| Formula | Space group | System | Functional | Volume per atom [Å³/atom] |
|---|---|---|---|---|
| CdHgS2 | P3m1 | -3.6% biaxial strain in the (10-10) plane | DFT (PBE) | 26 |
| Ti2TaMoSe8 | Pmm2 | - | rev-vdW-DF2 | 22 |
| PtAl4 | Ccce | - | DFT (PBEsol) | 17 |
| Pb2CaMoO6 | Fm-3m | - | r2SCAN meta-GGA | 14 |